| Formula | Space group | System | Method | EA [eV] |
|---|---|---|---|---|
| Ti2N2S | Cmc21 | (010) surface, 8.9 Å film | optB88-vdW | 4.41 |